Calculated properties

Within r2SCAN+rVV10, a-Se82P11Si7 (remark: a learned potential made the glass) is found to have a density of 3.886 g/cm³, a Young's modulus of 12.505 GPa, a mean coordination of 2.260, a mean bond length of 2.323 Å and a formation energy of -0.029 eV/atom.
Within r2SCAN, amorphous W65Al19Ni16 (remark: a learned potential made the glass) is found to have a density of 14.771 g/cm³, a mean coordination of 12.55, a mean bond length of 2.784 Å and a formation energy of 0.187 eV/atom.